Computed values

Crystal  Space group  Method  Result
LuCuAl  P6̄2m  DFT-r2SCAN  mean Bader effective charge Q_B of Lu 1.52 e; mean Bader effective charge Q_B of Cu -1.97 e; mean Bader effective charge Q_B of Al 0.46 e
FrRb₂Ag₃As₂  R3̄m  r²SCAN+rVV10  electron density-of-states effective mass 0.30 m_0; conduction band effective density of states N_c at 300 K 4.2e+18 cm^-3; energy distance from the lowest conduction band to the next 0.68 eV; effective mass (holes) 0.94 m_0; effective hole mass for density of states calculations 2.8 m_0; effective density of states in the valence band at 300 K 1.2e+20 cm^-3
La₇RuCl₁₂  R3̄  r²SCAN+rVV10  La 5d orbital occupancy per atom 1.7; La 5d-band center vs. VBM (occupied states) -3.47 eV; La 4f orbital occupancy per atom 0.2; La 4f-band center vs. VBM (occupied states) -3.04 eV; Ru 4d orbital occupancy per atom 7.2; Ru 4d-band center vs. VBM (occupied states) -2.47 eV
C₁₄H₁₈O₁₂S₂Zn  P1̄  r²SCAN+rVV10  shear modulus μ 9.9 GPa; tensile modulus 26.6 GPa; Poisson ratio (ν) 0.34; ρ 1.97 g/cm^3; bulk modulus B 23.7 GPa; universal anisotropy 11